Computed values

compound  space group  case  theory  calculated band gap [eV]
monoclinic hafnium tin oxide (HfSnO4)  C2/c, monoclinic  -  HSE  4.9
CdHg2Zn2Se5  R3m  +1.2% biaxial strain in the (0001) plane  HISS+SOC  1.0
TeSbBr  P3m1  -  HSE06+D3(BJ)  1.1
rhombohedral B2CdO6Si  R-3, rhombohedral  -  HSE  6.1